Calculated properties

According to ωB97M-V//PBE0-D3(BJ), the gas-phase reaction SeMe(vinyl) → SeMe + vinyl (remark: not checked against measurements) has a bond dissociation enthalpy (BDE) at 298 K of 302.9 kJ/mol, a Gibbs free energy of reaction at 298 K and 1 bar of 252 kJ/mol, a Gibbs free energy of reaction at 500 K and 1 bar of 218 kJ/mol and a Gibbs free energy of reaction at 700 K and 1 bar of 184 kJ/mol.
According to ωB97M(2)//PBE0-D3(BJ), the gas-phase reaction Ti(C5Me5)(NEtMe)3 → Ti(C5Me5)(NEtMe)2 + NEtMe (remark: not checked against measurements) has a bond dissociation enthalpy (BDE) at 298 K of 284.0 kJ/mol.